DFT results

rubidium selenide Rb₂Se₅ (space group C2/m, monoclinic), (0 1 0) slab, 21.2 Å film by r2SCAN → VBM depth below vacuum 4.49 eV
Mg3SSe2 (space group Cc), (010) surface, 12.4 Å film by r2SCAN → VBM depth below vacuum 6.40 eV